Simulation summary

DFT (r2SCAN) run on hydrogen–vacancy complex (one H in V_O) in low-density amorphous InGaZnO4 with ρ = 5.53 g/cm³, q = +1, d(H–Ga) = 1.63 Å, d(H–Zn) = 1.76 Å, d_min(H···O) = 2.48 Å (remark: a learned potential made the glass; this method's wavenumbers just missed their lab check) finished: highest harmonic wavenumber of H = 1720 cm-1, Bader charge of H = -0.45 e